Calculated properties

CsRbCd2P2 [P-3m1], (11-20) surface, 6.6 Å film
functional: HISS
ionisation energy: 4.16 eV